amorphous InGaZnO$_4$ cooled from the melt at 3 K/ps, 24 Ga atoms, defect-free, melt-quenched sample 4 by r2SCAN with semicore states (remark: such values missed their lab check; a learned potential made the glass) => average absolute nuclear quadrupole coupling constant C_Q of ⁷¹Ga across all sites 17.7 MHz, ⁷¹Ga QCC C_Q (mean magnitude over the 17 atoms with oxygen coordination number 4) 18.5 MHz, ⁷¹Ga QCC C_Q (mean magnitude over the 7 atoms with oxygen coordination number 5) 15.7 MHz
gaseous ZrI3 by PBE0-D3(BJ) => electric dipole moment 0.01 D, E$_{HOMO}$ -6.23 eV, calculated HOMO-LUMO gap (E$_{LUMO}$ − E$_{HOMO}$) 3.33 eV, zero-point energy 4.8 kJ/mol, standard entropy S° at 298 K 391 J/(mol K)
fluorinated α-Al$_2$O$_3$(0001), θ(F) = 10.2 nm⁻², reaction Al(acac)2* + F* → Al vacancy + AlF(acac)2(g) at a top Al atom (originally bonded to 3 F and 3 O), for a reconstructed variant of the surface, lateral cell area 1.37 nm² by rev-vdW-DF2//r2SCAN+rVV10 (remark: not checked against measurements; crowded by its periodic images; the starting site has a lower form; the surface has many rebuilt forms, and lower ones may exist) => E$_{des}$ of the etch product 5.05 eV
hydroxylated α-cristobalite SiO$_2$(101) with 4.9 single silanols per nm², reaction O-Co(C5H5)* + H2O + H2O → O-Co(OH)* + CpH + H2O (co-reactant's ligand exchange; following O-H* + CoCp2 → O-Co(C5H5)* + CpH; the grafted Co is bonded to one O and one OH of the surface), A = 1.63 nm² per surface cell by r2SCAN+rVV10 (remark: not checked against measurements; the reference surface isn't in its lowest form; the reference surface relaxed to a lower form) => pre-reaction co-adsorption energy of both molecules, negative for binding -1.58 eV, reaction energy with both reactants and products at infinite separation 0.55 eV, energy of reaction from isolated reactants to adsorbed products, before any product desorbs -1.14 eV, combined desorption energy of both gas-phase products 1.69 eV
bixbyite In$_2$O$_3$, native oxygen interstitial paired with a native oxygen interstitial, q = +1, S = 1/2, approximately C1 symmetry by r2SCAN on HSE06 geometries => spin population summed over all In atoms 0.00 electrons, spin population summed over all O atoms 1.00 electrons
the gas-phase insertion MoH2Cp2 + SiH2 → MoH(SiH3)Cp2 by ωB97X-D3(BJ) => d(Mo–H) of the broken bond in the product 3.40 Å, Mo-H Mayer BO (cleaved bond, product) 0.02, Mo-Si distance in the product (new bond) 2.49 Å, Mayer bond index for the Mo-Si bond formed in the product 0.89, Si-H distance in the product (new bond) 1.50 Å, Mayer bond index for the Si-H bond formed in the product 0.93
gallium nitride GaN, silicon substituting for gallium paired with a gallium vacancy, charge 0, spin 1, about C1 symmetry, nucleus: N with 3 Ga at 1.91 to 1.93 Å, 3.6 Å from the atom with the most spin by r2SCAN on HSE06 geometries (remark: the ground state is unsure) => ¹⁴N NQCC 3.64 MHz, atomic spin population (Voronoi partitioning) 0.789 electrons
amorphous oxide with a metal composition of In:Ga:Zn = 2:1:3, In atom (bonded to 5 O; 3.41 Å from the defect) at interstitial H (charge -1; as H on metal; nearest metals Ga at 1.7 Å, Zn at 2.0 Å, Zn at 2.4 Å, Zn at 2.8 Å and Zn at 3.2 Å) by HSE06 on r2SCAN geometries (remark: such values missed their lab check, which had only other elements; a learned potential made the glass; usually not the lowest form at this charge) => nuclear quadrupole interaction constant C_Q(¹¹⁵In) 221 MHz
interstitial F in amorphous Ga-Zn oxide (Ga:Zn = 1:5), at a site where it rests at charge -1 as a fluoride ion, with F bonded to Ga at 1.99 Å, Zn at 2.13 Å, Zn at 2.19 Å, Fermi level at the conduction band minimum, against ½F2 by DD-PBE0 (remark: a learned potential made the glass; not checked against measurements; one site in one model) => energy required to form the defect in charge state -1 -3.70 eV
the first transition state in the aqueous cleavage of the Si-Si bond of SiH3-SiH3 (a cluster model of silicon) by F⁻ with NH4⁺, 3 further explicit waters, etchant at 1 mol/L, its parts already together, associative path; at this point: Si-F forms by ωB97M-V/SMD//B3LYP-D4 => Si-Si WBO (bond to leaving group) 1, charge of the central Si in Knizia's intrinsic atomic orbital scheme 0.47 e, IAO charge on the leaving Si 0.37 e, WBI(Si–F, forming) 0.14
one Al atom on free-standing pristine monolayer WSe$_2$ in the 1H phase, under 4% biaxial tension, where the adatom comes to rest by r2SCAN+rVV10 => QTAIM charge of Al 0.88 e, nearest-neighbor Al–Se distance 2.71 Å, nearest-neighbor Al–W distance 3.35 Å
aqueous [MoF2(OH)4]²⁻, octahedral, triplet by B3LYP-D4/C-PCM with no outer waters => highest harmonic frequency 3790 cm^-1